DFT results

Formula  Symmetry  System  Functional  max. power factor/τ (T = 300 K) [×10¹⁰ W/(m K² s)]  max. power factor/τ (T = 600 K) [×10¹⁰ W/(m K² s)]  max. power factor/τ (T = 900 K) [×10¹⁰ W/(m K² s)]
ordered GeTe$_{0.2}$Se$_{0.8}$  No. 12  p-type conduction  HSE06 + SOC  23  74  120